compound, symmetry, method, remark, result
TiO2(101) [I4_1/amd] with a cubic RuAl(110) overlayer, -, r2SCAN+rVV10, -, shortest nearest-neighbor distance across the interface 1.84 Å; interface dipole (ID) -0.358 eV
cubic BaSnO3(100) with a monoclinic Ni3Sn4(001) overlayer, -, r2SCAN+rVV10, this method failed a lab check: work of separation, W_sep 1.52 J/m2
P4/mbm Hf3Si2(100) on Fm-3m CaO(100), -, r2SCAN+rVV10, this method failed a lab check: work of separation, W_sep 1.25 J/m2
antifluorite Na2Te(110) with a β-PbF2(110) overlayer, -, r2SCAN+rVV10, -, W_sep 0.548 J/m2; shortest nearest-neighbor distance across the interface 2.18 Å; interface dipole (ID) -0.212 eV
P63/mmc Co(0001) on P63/mmc CrSb(0001), -, r2SCAN+rVV10, -, W_sep 2.54 J/m2; shortest nearest-neighbor distance across the interface 2.52 Å; contact potential difference V_CPD 1.77 eV
Fm-3m Al(100) on C2/m Y2Si2O7(110), -, r2SCAN+rVV10, -, shortest nearest-neighbor distance across the interface 1.89 Å; interface dipole (ID) 1.49 eV
Sn3Zn4CdHg3PbO16, P1, hybrid DFT (HSE06), -, calculated direct gap Eg^dir 1.65 eV; calculated electronic band gap Eg with SOC included 1.64 eV
hexagonal C(0001)/orthorhombic TlF3(010) interface, -, r2SCAN+rVV10 with HSE06 band edges, this method failed a lab check: a barrier's change between two metals on one substrate, barrier height ΦBn -0.329 eV; barrier height ΦBp 3.57 eV
SiGe(001) covered by Rh, -, DFT (r2SCAN), -, interfacial energy γ -2.77 J/m2
"cubic HfO2(110) with a TiO2(100) [P4_2/mnm] overlayer, fit 3", -, r2SCAN+rVV10, -, W_sep 1.71 J/m2; shortest nearest-neighbor distance across the interface 1.74 Å; interface dipole (ID) 1.86 eV
InAs/In0.25Al0.75As0.75Sb0.25 (substrate: InAs0.25P0.75(001)), -, HSE06 + SOC, -, band offset CBM(second layer) − CBM(first layer) 1.05 eV; band offset VBM(first layer) − VBM(second layer) 0.150 eV; calculated band gap Eg of the first layer 0.318 eV; calculated band gap Eg of the second layer 1.52 eV
P42/nmc ZrO2(001) on Fd-3m MgSc2S4(110), -, r2SCAN+rVV10, -, W_sep 1.22 J/m2; shortest nearest-neighbor distance across the interface 1.99 Å; interface dipole (ID) -0.402 eV
Ga2Sc6C, Fm-3m, DFT (r2SCAN), -, density 4.01 g/cm³; energy above the convex hull of competing phases 33 meV per atom; atomisation energy per atom 4.75 eV atom⁻¹; DOS at the Fermi level 0.67 per eV per atom
Y2O3(110)/Ni(001) interface, -, r2SCAN+rVV10 with HSE06 band edges, -, barrier height ΦBn 2.26 eV
F-43m CdSe(110) on P4/nmm LaOBr(001), -, r2SCAN+rVV10, -, W_sep 0.287 J/m2; shortest nearest-neighbor distance across the interface 2.98 Å; interface dipole (ID) 0.165 eV
cubic Cs2GeF6(111)/trigonal Er2O2Se(0001) heterointerface, -, r2SCAN+rVV10 with HSE06 band edges, 4f levels left out, band offset VBM(film) − VBM(substrate) -5.97 eV; band offset CBM(film) − CBM(substrate) -0.148 eV